Calculations on RbYS4 [P4/nbm] with r2SCAN+rVV10 yield a shear modulus of 28 GPa and a Young modulus of 71 GPa.